First-principles data

Formula	Space group	Case	Functional	Remark	Result
Rh(CH2CHCHCH2)* → Rh* + CH2CHCHCH2* on the Rh(111) surface	-	-	harmonic transition-state theory on r2SCAN+rVV10//rev-vdW-DF2	the same calculation in rev-vdW-DF2 missed its lab check on barriers; the saddle has no imaginary mode on a rigid slab; the slab's lower magnetic state isn't used	log10 of the forward rate coefficient in s⁻¹ at 200 °C 8.3; log10 of the forward rate coefficient in s⁻¹ at 300 °C 8.9; log10 of the forward rate coefficient in s⁻¹ at 400 °C 9.4; log10(k_rev/s⁻¹) at 300 °C, per site at unit coverages 10.2
Al3Pt2	P-3m1	Pt_i	PBEsol + transition-state theory with r2SCAN vibrations	the same calculation in r2SCAN missed its lab check on diffusion in compounds	log10 of the defect diffusivity in the basal plane in cm²/s at 300 °C -20.6
Cu self-diffusion along the Σ5 (210)[001] symmetric tilt boundary in fcc Cu	-	-	r²SCAN	this method missed its lab check	sum of migration energy along [001] and any defect formation energy 0.77 eV; sum of migration energy along [1-20] and any defect formation energy 0.80 eV; activation energy difference relative to bulk diffusion, along the easiest direction -1.19 eV
clean (110) surface of rutile-phase SnO2 following HCl adsorption to a coverage of 0.8 molecules/nm²	-	A = 1.29 nm² per surface cell	r2SCAN+rVV10	from a provisional projection; sensitive to the slab's thickness	mean ICOHP per H-O bond, added H with 1 O neighbors -9.07 eV; avg. H-O bond order from ICOBI, added H on 1 O 0.75
vapor-phase elimination of atomic F from CHF2I to give CHFI	-	-	B2GP-PLYP-D3(BJ)//ωB97X-D3(BJ)	not checked against measurements	dissociation energy at 0 K 4.87 eV
beta-Al3Y	R-3m	after r2SCAN structural relaxation	r2SCAN + Boltzmann transport with a constant mean free path	not checked against measurements	transverse Lorentz-force magnetoresistance Δρ/ρ (mean over three axes, B × MFP = 100 T nm) 2.7 %; transverse Lorentz-force magnetoresistance Δρ/ρ (mean over three axes, B × MFP = 1000 T nm) 66 %; longitudinal orbital magnetoresistance Δρ/ρ at Bℓ = 100 T nm, averaged over three axes 1.5 %; longitudinal orbital magnetoresistance Δρ/ρ at Bℓ = 1000 T nm, averaged over three axes 35 %
Y-doped, O-deficient tetragonal HfO2 (P42/nmc) with Y on 6.25% of cation sites and compensating vacancies on 1.56% of O sites	-	coherent with the (111) plane of the polar phase at -1% biaxial strain, in its own most stable orientation, one SQS supercell (Hf30Y2O63)	r2SCAN+rVV10	the tetragonal cell is distorted, and is tetragonal only on average	crystal volume per cation-sublattice site 33.08 Å³; mean in-plane stress (tensile positive) -1.9 GPa
a-InGaZnO4 (6.9 OH/nm²)	-	surface Ga atom (bonded to 3 O, and to O of the adsorbate; 1.1 Å below the adsorbate-free surface's top heavy atom) beside the adsorbed product of the step O-GaEt2* + H2O → O-GaEt(OH)* + C2H6 (earlier: GaEt3 binds at O-H and loses Et as C2H6), at a coverage of 0.86/nm²	r2SCAN ΔSCF on r2SCAN+rVV10 geometries	its lab check passed, but had no case like this; one small patch, and a learned potential made the glass; the surface is metastable, as it has a lower form; the product may have lower forms	binding energy offset of the gallium 2p3/2 photoemission peak from the substrate's own peak 0.82 eV; Ga 2p3/2 initial-state shift vs. the substrate line 0.32 eV; Ga 2p3/2 XPS shift due to final-state effects, measured from the substrate's own peak 0.50 eV